Calculated properties

1. monoclinic hafnium dioxide (P2_1/c), (H_i–Zr_Hf) defect complex, spin-polarized, total moment 1 μB at charge state 0 and 0 μB at charge state -1, not the lowest-energy structure but a metastable one at charge state -1: DFT-HSE06 (remark: one charge is never the lowest (negative U)) configuration-coordinate difference ΔQ between the q = 0 and q = -1 equilibrium geometries 2.09 amu^½ Å, largest atomic displacement between the 0 and -1 charge states 0.14 Å
2. gaseous WSF, name: fluorosulfidotungsten: ωB97X-D3(BJ) W Hirshfeld charge 0.48 e, S Hirshfeld charge -0.24 e, F Hirshfeld charge -0.24 e, unpaired spin population on tungsten from Hirshfeld analysis 3.05, unpaired spin population on sulfur from Hirshfeld analysis -0.09, unpaired spin population on fluorine from Hirshfeld analysis 0.04
3. a-InGaZnO4, O atom (bonded to 2 In and 1 Ga; to 3 In and 1 Ga without the defect; 3.30 Å from the defect) at interstitial H (charge -1; as a hydroxyl; nearest metals Zn at 2.4 Å, Ga at 2.7 Å, In at 2.8 Å, In at 2.9 Å and Zn at 3.3 Å): DFT-r2SCAN (remark: such values missed their lab check; a learned potential made the glass; metals trap two of the electrons, and in HSE06 such forms are almost never as stable as charge +1; includes a lasting rearrangement of the glass) C_Q(¹⁷O) 4.14 MHz, quadrupolar asymmetry 0.29
4. one Ar atom on free-standing graphene with a six-atom hole (one ring), at the transition state for passing through: r2SCAN+rVV10 distance from the midplane of the sheet 0.00 Å, lateral distance from the defect center 0.01 Å, QTAIM charge of Ar 0.00 e, minimum interatomic distance d_min between guest argon and the sheet's carbon 2.94 Å, mean outward in-plane relaxation of the nearest atoms around the opening, away from the guest 0.02 Å, largest sheet-atom displacement 0.02 Å
5. an O vacancy near the interface of amorphous SiO2 on amorphous InGaZnO4, 2.2 Å into the amorphous InGaZnO4 from interface 2: TASK (remark: one site in one model; a metastable level in HSE06; the same calculation in HSE06 missed its lab check) E(+1/0) − E_V, with E_V of amorphous InGaZnO4 1.37 eV
6. silicon (100) surface, 2×1 dimer reconstruction, with one hydrogen atom on each dimer atom, reaction Si-H* + Si3H8 → Si-SiH2(SiH3)* + SiH4, A = 1.18 nm² per cell: r2SCAN+rVV10 length of the new Si-Si bond in the product 2.34 Å
7. gas-phase dissociation As(iPr)Cl2 → AsCl2 + iPr: B2GP-PLYP-D3(BJ)//ωB97X-D3(BJ) (remark: not checked against measurements) bond dissociation energy at 0 K 2.50 eV
8. unsupported (111) nanosheet comprising 2 cationic layers of orthorhombic Pca21-ZrO2, polar axis [001], no adsorbates: r2SCAN+rVV10 (remark: not checked against measurements; includes the effect of the field from its faces' net charge) excess normal force per unit width per face along the 7.17 Å cell edge (positive in tension) 3.21 N/m, excess in-plane normal force per unit width per face perpendicular to the 7.17 Å cell edge (positive in tension) 2.94 N/m, per-face excess shear stress magnitude along the 7.17 Å cell vector 0.26 N/m